Compound & Symmetry & Case & Functional & Remark & Principal ¹⁷⁷Hf hyperfine value (smallest in size) [MHz] & Principal ¹⁷⁷Hf hyperfine value (middle in size) [MHz] & Principal ¹⁷⁷Hf hyperfine value (largest in size) [MHz] \\
\hline
monoclinic HfO$_{2}$ & P2$_{1}$/c & O-Ti pair ($\mathrm{O_{i}}$–$\mathrm{Ti_{Hf}}$), charge -1, spin 1/2, about C1 symmetry, nucleus: Hf with 8 O at 2.05 to 2.33 Å, 2.12 Å from the atom with the most spin & hybrid DFT (HSE06) & this charge is never the stable one; the isotropic part lacks core polarization & -25.5 & -26.0 & -27.6 \\